Computed values

r2SCAN on HSE06 geometries run on 4H-SiC, Cl_{C}–N_{C} pair, 4H polytype, charge +1, spin 1/2, on the hexagonal site of C and the hexagonal site of C, about C1 symmetry, nucleus: C with 4 Si at 1.83 to 1.90 Å, 1.83 Å from the atom with the most spin (remark: in a test radical the isotropic part was over 25% off the all-electron value) finished: ¹³C isotropic hyperfine parameter a_iso = 30.1 MHz, dipolar ¹³C hyperfine coupling constant T (A∥ = a_iso + 2T) = 2.26 MHz
PBEsol on HSE06 geometries run on C (space group Fd-3m), Li on C's site, charge -1, spin 1, about Cs symmetry, nucleus: C with 4 C at 1.49 to 1.55 Å, 1.49 Å from the atom with the most spin, mean of 2 alike finished: ¹³C isotropic hyperfine parameter a_iso = -5.09 MHz, dipolar ¹³C hyperfine coupling constant T (A∥ = a_iso + 2T) = 0.95 MHz, net spin within the atom's Voronoi cell = 0.006 electrons